rev-vdW-DF2 run on otherwise H-terminated Si(001)-2×1, band of the wag of GeH2 bonded to two Si (mixed with the twist of GeH2 bonded to two Si; one mode per cell) at the reacting site before the step Cl* + H* → HCl(g) (with both atoms from the first of two neighbouring top atoms that aren't dimerised (SiH-Cl and GeH-H); each site atom also has an outer H), 2.4 nm² cell (remark: not checked against measurements) finished: infrared intensity (per cell, field normal to the surface) = 0.0 km/mol
r2SCAN+rVV10 run on amorphous SiO2 surface with 4.1 OH groups per nm², band of the scissor of CH2 bonded to C and Si (one mode per cell) at the reacting site after the step O-H* + Si(nPr)Cl3 → O-Si(nPr)Cl2* + HCl, 1.5 nm² cell (remark: not checked against measurements; one small patch, and a learned potential made the glass; the product may have lower forms) finished: infrared intensity (per cell, field normal to the surface) = 0.0 km/mol